At the r2SCAN-D4//ωB97X-D3(BJ) level, the product complex of the gas-phase ligand exchange IrCl3 + SiH(CH3)3 → IrHCl2 + SiCl(CH3)3 (triplet) (remark: not checked against measurements; strong spin-orbit coupling is left out) shows a ΔH(298 K) relative to separated reactants of -157.7 kJ mol⁻¹. According to HSE06 on r2SCAN geometries, an O atom (bonded to 3 Ga and 1 Zn; 3.74 Å from the defect) at interstitial H (charge -1; as H on metal; nearest metals Zn at 1.7 Å, Ga at 1.7 Å, Zn at 2.5 Å, Ga at 2.9 Å and Ga at 3.1 Å) in amorphous Ga-Zn oxide (Ga:Zn = 5:1) (remark: such values missed their lab check; a learned potential made the glass; usually not the lowest form at this charge) has an oxygen-17 quadrupolar coupling C_Q of 3.68 MHz. According to B3LYP-D4/C-PCM, the second transition state in the aqueous oxidation of the Ge-Si bond of GeH(SiH3)(OH)-SiH3 (a cluster model of SiGe) by H2O2 with HF (3 further explicit waters, etchant at 1 mol/L, its parts already together, multistep oxidation; at this point: Ge-O forms, Si-O forms, Ge-Si breaks, O-O breaks and 2 H transfers) has a length of the Ge–Si bond to the leaving group of 3.204 angstrom, a magnitude of the imaginary vibrational frequency of 538 1/cm, a length of the partially formed Ge-O bond of 2.439 angstrom and an angle of the bond being formed to the leaving-group bond of 81 degrees. According to HSE06 hybrid DFT, C incorporated on the N sublattice next to Sc incorporated on the Al sublattice in wurtzite AlN (charge 0, spin 1/2, about C3v symmetry, nucleus: Al with 4 N at 1.88 to 1.89 Å, 4.24 Å from the atom with the most spin, mean of 6 alike) (remark: the isotropic part lacks core polarization) has a ²⁷Al principal hyperfine constant Aii (smallest in magnitude) of -0.10 MHz, an intermediate-magnitude principal value of the ²⁷Al hyperfine tensor of 0.27 MHz and a largest-magnitude principal value of the ²⁷Al hyperfine tensor of 1.49 MHz. According to HISS, Si dangling bond with two Si and one O back bonds near the Si(001)/Al2O3 interface (0.6 Å into the Si from interface 2, the lower (001) face of Si against Al2O3, total charge 0, reaction: Si-H + HF → Si-F + H2) (remark: one path at one site in one model; not checked against measurements) has an initial-state energy EIS referenced to the isolated neutral passivated dangling bond and HF(g) of 0.14 eV, an energy of the reaction end point, taking the isolated charge-neutral passivated site plus HF(g) as zero of -0.95 eV and a reaction energy ΔEr with non-interacting reactants and non-interacting products of -1.19 eV. At the PBEsol on HSE06 geometries level, La on Hf's site next to Ta on Hf's site in HfZrO4 (space group Pc) (polar orthorhombic phase, Hf and Zr in alternate (001) planes, charge -1, spin 1/2, about C1 symmetry) shows an integrated spin density summed over all Hf sites of 0.02 electrons, an integrated spin density summed over all La sites of 0.01 electrons, an integrated spin density summed over all O sites of 0.27 electrons, an integrated spin density summed over all Ta sites of 0.53 electrons and an integrated spin density summed over all Zr sites of 0.18 electrons. According to B3LYP-D4/C-PCM, the first-formed intermediate in the aqueous reaction of HF with the AlP model cluster Al(OH)2(H2O)-PH2 that cleaves the aluminum–phosphorus bond (3 further explicit waters, etchant at 1 mol/L, a path on which the metal first binds the new group; at this point: with the bond whole and a new group other than water on the metal) has a length of the Al–P bond to the leaving group of 2.352 angstrom, a length of the new Al-F bond of 1.724 angstrom and an angle between the newly formed bond and the leaving-group bond of 115 degrees. At the ωB97M-V//r2SCAN+rVV10 level, the reaction Ga* + 3 F* + 2 THF(g) → Ga vacancy + GaF3(THF)2(g) at a top Ga atom (originally bonded to 3 F and 2 O) on fluorinated β-Ga2O3(010) with 11.6 F/nm² (in-plane supercell area: 1.37 nm2) (remark: not checked against measurements; the surface is metastable, as it has a lower form) shows a net reaction energy per atom removed of 2.61 eV.